Computed values

Ni diffusion along the Σ3 (112)[1-10] symmetric tilt grain boundary in fcc Al
functional: PBEsol
remark: the same calculation in r2SCAN missed its lab check
solute segregation energy from the preferred site in bulk aluminum (negative for binding): -0.64 eV